DFT results

α-cristobalite SiO2(101) with 4.9 single silanols per nm², O atom (in C5H15N2O3Sn; bonded to O and Sn) of the adsorbed product of the step O-SnMe(NMe2)2* + O3 → O-Sn(NMe2)2(OOOMe)* (earlier: SnMe(NMe2)3 binds at O-H and loses NMe2 as HNMe2), coverage 0.61 per nm² / PBEsol ΔSCF on r²SCAN+rVV10 geometries (remark: not checked against measurements; the product may have lower forms; less sure, as electrons probably drifted into a level that the hole pulls down) / core-level O 1s binding-energy shift (relative to O bonded to O in gaseous O3) -3.53 eV
O-covered Mo(110) (0.50 ML, threefold sites, 2×1), W atom (bonded to 5 Cl, and to O of the surface) of intact adsorbed WCl5, adsorbate coverage of 0.89 per nm² / r²SCAN+rVV10 (remark: partly dissociated, with a bond stretched by over 18%; at best metastable, as a reacted form is lower) / shortest bond length W-Cl 2.24 Å / longest bond length W-Cl 2.72 Å / bond length W-O (to the surface) 2.00 Å / height above the adsorbate-free surface's top heavy atom 2.0 Å
non-crystalline In-Zn oxide of metal composition In:Zn = 2:1, Zn atom (bonded to 4 O; 3.54 Å from the defect) at an O vacancy (charge 0; the missing O was bonded to 1 In and 2 Zn; nearest metals Zn at 1.7 Å, In at 1.8 Å, Zn at 2.4 Å, In at 3.5 Å and In at 3.5 Å) / LAK on r²SCAN geometries (remark: such values missed their lab check; a learned potential made the glass; includes a lasting rearrangement of the glass) / quadrupole coupling C_Q of ⁶⁷Zn 17.1 MHz
O monovacancy near the interface of Al₂O₃-capped, As-terminated GaAs(001), 5.9 Å into the amorphous Al2O3 from interface 1, the upper As-terminated (001) face of GaAs against Al2O3, total charge +1, reaction: H in the O vacancy → the vacancy + H on a nearby anion / r2SCAN (remark: one path at one site in one model; may include a change elsewhere in the stack; the products have a lower arrangement; not checked against measurements) / reverse barrier 0.82 eV / reaction energy (final less initial state) 1.86 eV
an O vacancy near the interface of amorphous Al2O3 on amorphous SiO2, 0.9 Å into the amorphous SiO2 from interface 1, total charge 0, reaction: Si-Si + a free H atom → Si• + H-Si, or a bridge of H / RPBE (remark: one path at one site in one model; the start is hardly a minimum; the reactants have a lower arrangement; not checked against measurements) / forward barrier 0.06 eV / reaction energy (final less initial state) -0.37 eV
Si(111) surface whose outermost atoms are each bonded to one terminal H, ordered monolayer of the alkene C8H7F9 (Si-H* + R-CH=CH2 → Si-CH2CH2R*, R = 1H,1H,2H,2H-perfluorohexyl), packing density 3.13 molecules/nm², 2 per supercell / rev-vdW-DF2 (remark: this kind of calculation missed its lab check; such changes were mostly too negative) / change in work function on coating (the step in the vacuum level, with no band bending) 0.33 eV
second intermediate in the aqueous cleavage of the Si-Si bond of SiF3-Si(SiH3)2GeH3 (a cluster model of SiGe) by HF, 3 further explicit waters, etchant at 1 mol/L, associative path; at this point: adduct / B3LYP-D4/C-PCM / Si-Si distance (bond to the leaving group) 2.395 Å / Si-O distance (new bond) 2.075 Å / angle between the new bond and the bond to the leaving group 86 degrees
Ge (No. 227), He on an interstitial site at the Shockley partial with a 90° angle between Burgers vector and dislocation line, Burgers vector 1/6⟨112⟩, line along ⟨110⟩, glide plane (111), core structure: glide set, with the double-period reconstruction, one defect per 16.1 Å of line / HSE06 on r²SCAN geometries (remark: the same calculation in r2SCAN missed its lab check in Si; an electronic state is unsure) / binding energy to the dislocation (positive if they attract, charge 0) 0.44 eV
MgO, Na substituting for Mg paired with an O vacancy defect, charge +1, atom: Mg with 5 O at 1.96 to 2.07 Å, 2.3 Å from the defect / PBEsol ΔSCF on r²SCAN geometries (remark: such values missed their lab check, which had only other elements; the frozen core may make Mg's shifts 10 to 20% too large) / core-level Mg 2p binding-energy shift (relative to the perfect crystal) 0.72 eV
Ir (No. 225), random distribution of Sb on the Ir sublattice, concentration of 2.9 per 100 host sites, no thermal vibrations, isotropic average / LDA + Kubo-Greenwood on PBEsol geometries / residual resistivity 13.2 μΩ cm / residual resistivity per defect concentration 4.6 μΩ cm per % of sites
O interstitial in amorphous Ga-Zn-O (Ga:Zn = 1:1), site that relaxes to a peroxide ion in charge state 0, with one O bonded to two Ga at 1.92 and 1.93 Å and the second O to two Zn at 2.04 and 2.13 Å, EF = E_CBM, μ referenced to ½O₂ / r2SCAN (remark: a learned potential made the glass; not checked against measurements, and a related check on crystals missed; one site in one model; may include the glass's own relaxation) / formation energy (charge 0) 0.99 eV
5-atom aluminum nucleus on the clean RuO₂(110) surface, before reaction with the surface / RPBE (remark: the same calculation in r2SCAN+rVV10 missed its lab check; a larger cell may hold a lower, longer shape; rests on an intact structure that is metastable against reacting with the surface; the slab's magnetism may be an artefact; the flat form isn't level) / energy of the heaped or upright form less the flat-lying form 1.01 eV